r2SCAN run on alpha-SnO (P4/nmm), complex formed by an O monovacancy and H in an interstitial position, defect charge of +1 (remark: such values missed their lab check, which had only other elements; the H fills the vacancy) finished: ΔE_B(Sn 3d) relative to the perfect crystal (initial state, mean of 4 atoms 2.3 Å from the defect centre) = 0.33 eV, ΔE_B(Sn 3d) relative to the perfect crystal (initial state, mean of 3 atoms 4.3 Å from the defect centre) = 0.10 eV